First-principles data

1. lead monotelluride, (010) slab, thickness ~8 Å, S replacing the outermost Te atoms: PBEsol ionization energy 4.80 eV
2. Cd3S2Se(11-20) (P3m1), d_slab = 6.4 Å: HSE06 ionization energy 6.42 eV
3. chalcostibite copper antimony disulphide(1 0 0), d_slab = 15.0 Å: PBEsol ionization energy 5.10 eV; vs experiment: CuSbS2 (Pnma): ionisation energy 4.98 eV (surface cleaned in vacuo, no thermal treatment, Sb- and S-rich surface, XPS)
4. tin(II) oxide, two-dimensional (2D) nanosheet: LDA ionization energy 5.66 eV
5. Pb3Se2Te (Immm), (001) surface, 19.8 Å film: r2SCAN ionization energy 4.57 eV
6. GaAlAsSb(11-20) (R3m), d_slab = 8.4 Å: HSE06 ionization energy 5.29 eV
7. Ga2Al3NP4(0 1 0) (Cm), d_slab = 7.4 Å: PBE ionization energy 5.65 eV
8. LuScAlN3(0 1 0) (Imm2), d_slab = 6.8 Å: PBE ionization energy 3.58 eV